Formula, Symmetry, Case, Method, Remark, E_f [eV]
triclinic Ge3 Si4, "P1, no. 1", "neutral Si-on-Ge antisite defect (site 1 of 6), supercell of 28 atoms, under silicon-rich conditions", vdW-DF-C09, doubtful: it includes the strain energy of another functional's geometry, 0.0
cubic Be2 Li1, "Fd-3m, no. 227", "neutral Li-on-Be antisite defect, supercell of 48 atoms, under beryllium-rich conditions", PET-MAD-S 1.6 (machine-learned potential), -, 0.6
tetragonal Al2 As3 Ga2 P1, "P-4m2, no. 115", "neutral Al-on-As antisite defect (next to 2 Al and 2 Ga), +0.5% biaxial epitaxial strain on (001) (ordered-phase indexing), 32-atom simulation cell, elemental phases as reference", DFT (PBEsol), doubtful, 2.9
WRuN2, P3m1, "neutral W vacancy (site 1 of 2), 32-atom cell, from the pure elements", r2SCAN meta-GGA, -, -0.6